Compound  Case  Method  Remark  Result
bare TiN(100)  reaction RuO4 → RuO3* + O* at a full inhibitor layer of thiophene (bound by thiophene → C4H3S* + ½ H2; 3.9 per nm²), less one molecule per cell,, 1.78 nm² cell, gas at 10 Pa  transition-state theory on optB88-vdW//r2SCAN+rVV10  not checked against measurements; an unconfirmed saddle; other bonds change too; with estimated vibrations  decadic logarithm of the reverse reaction rate constant, k in s⁻¹, at 250 °C 6.8
bare Cu(111) slab  reaction Ru(tmm)(CO)3 → Ru(tmm)(CO)2* + CO* (Ru(tmm)(CO)3 = tricarbonyl(trimethylenemethane)ruthenium) at a full inhibitor layer of hexafluoroacetylacetone (enol) (bound by Hhfac → C5HO2F6* + ½ H2; 2.7 per nm²), 1.48 nm² slab cell, gas phase at 10 Pa  transition-state theory on optB88-vdW//r2SCAN+rVV10  not checked against measurements; a higher saddle may lie on the way; a product has no bond to the surface, and might desorb; from a constrained structure, not a true saddle; the inhibitors move aside, over an unknown barrier; with estimated vibrations  decadic logarithm of the reverse reaction rate constant, k in s⁻¹, at 250 °C 3.8
bare W(110)  reaction Hf(NMe2)4 → C8H23HfN4* + H* (by C-H scission; Hf(NMe2)4 = tetrakis(dimethylamido)hafnium) at a full inhibitor layer of trimethoxy(phenyl)silane (bound by SiPh(OMe)3 → SiC9H13O3* + ½ H2; 1.3 per nm²), 1.48 nm² cell, gas at 10 Pa  transition-state theory on optB88-vdW//r2SCAN+rVV10  not checked against measurements; other bonds change too; with estimated vibrations  decadic logarithm of the reverse reaction rate constant, k in s⁻¹, at 250 °C 0.6
bare Mo(110) slab  reaction Ru(tmm)(CO)3 → Ru(tmm)(CO)2* + CO* (Ru(tmm)(CO)3 = tricarbonyl(trimethylenemethane)ruthenium) at a full inhibitor layer of butanal (bound by butanal → C4H7O* + ½ H2; 5.9 per nm²), less one molecule per cell,, 1.54 nm² slab cell, gas phase at 10 Pa  transition-state theory on optB88-vdW//r2SCAN+rVV10  not checked against measurements; a spectator ligand has slipped on or left its metal; from a constrained structure, not a true saddle; the inhibitors move aside, over an unknown barrier; the top may be a constrained point on the way into the layer; with estimated vibrations  decadic logarithm of the reverse reaction rate constant, k in s⁻¹, at 250 °C -2.1
bare Ru(0001) slab  reaction Ru(dmpd)2 → C14H21Ru* + H* (by C-H scission; Ru(dmpd)2 = bis(2,4-dimethylpentadienyl)ruthenium) at a full inhibitor layer of butanethiol (bound by BuSH → C4H9S* + ½ H2; 5.7 per nm²), less one molecule per cell,, 1.57 nm² slab cell, gas phase at 10 Pa  transition-state theory on r2SCAN+rVV10  not checked against measurements; a product has no bond to the surface, and might desorb; an unconfirmed saddle; with estimated vibrations  decadic logarithm of the reverse reaction rate constant, k in s⁻¹, at 250 °C -7.0
amorphous SiO₂ surface bearing 4.1 OH groups per nm²  reaction O-H* + SiHCl3 → O-SiHCl2* + HCl, 1.45 nm² slab cell, gas phase at 10 Pa  transition-state theory on optB88-vdW//r2SCAN+rVV10  r2SCAN+rVV10 missed its lab check on sticking probabilities; one patch of a glass that a learned potential made; the reference surface relaxed to a lower form; the slab has a lower form  decadic logarithm of the reverse reaction rate constant, k in s⁻¹, at 250 °C 2.2; log10 of the reaction probability at 250 °C -7.1
amorphous HfO₂ surface bearing 6.7 OH groups per nm²  reaction O-H* + SiMe2(nBu)(NMe2) → O-SiMe2(nBu)* + HNMe2 (SiMe2(nBu)(NMe2) = butyl(dimethylamino)dimethylsilane), 1.19 nm² slab cell, gas phase at 10 Pa  transition-state theory on HSE06-D3(BJ)//r2SCAN+rVV10  r2SCAN+rVV10 missed its lab check on sticking probabilities; one patch of a glass that a learned potential made  decadic logarithm of the reverse reaction rate constant, k in s⁻¹, at 250 °C -8.1; log10 of the reaction probability at 250 °C -6.5
amorphous Al₂O₃ surface bearing 7.2 OH groups per nm²  reaction O-H* + CoCp(CO)2 → O-Co(CO)2* + CpH (CoCp(CO)2 = dicarbonyl(cyclopentadienyl)cobalt), 1.11 nm² slab cell, gas phase at 10 Pa  transition-state theory on ωB97M-V//r2SCAN+rVV10  r2SCAN+rVV10 missed its lab check on sticking probabilities; one patch of a glass that a learned potential made; the slab has a lower form  decadic logarithm of the reverse reaction rate constant, k in s⁻¹, at 250 °C 5.5; log10 of the reaction probability at 250 °C -13.3
amorphous Si3N4 with 4.3 NH2 and 4.3 NH per nm²  reaction APTES → SiC9H23NO3* (in which the surface's N-Si bond parts; APTES = (3-aminopropyl)triethoxysilane), 1.16 nm² cell, gas at 10 Pa  transition-state theory on optB88-vdW//r2SCAN+rVV10  r2SCAN+rVV10 missed its lab check on sticking probabilities; its edge-sharing tetrahedra may be unusually reactive; one patch of a glass that a learned potential made; other bonds change too; the slab has a lower form; with estimated vibrations  decadic logarithm of the reverse reaction rate constant, k in s⁻¹, at 250 °C -3.7